| Crystal | Space group | Case | Functional | Energy in RPBE above the mixture of its competing phases [meV per atom] |
|---|---|---|---|---|
| Nb4WO13 | P1 | compare: mixture | RPBE against the same mixture relaxed again | 80 |